Compound; Symmetry; Theory; Magnetic moment per atom [Bohr magnetons per atom]
Pt2CuGa; P4/mmm; r2SCAN; 0.00